Ce4ZnSe3 (Pm-3m) by r2SCAN+rVV10 → E_f -1.62 eV atom⁻¹
orthorhombic Cu₂OF₂ (Fddd, orthorhombic) by r2SCAN+U → E_f -1.39 eV atom⁻¹
Y4As2PSe (P2/m) by r2SCAN → E_f -1.94 eV atom⁻¹
monoclinic Ca₂La₃Ir₂ (C2/m, monoclinic) by r2SCAN → E_f -0.52 eV atom⁻¹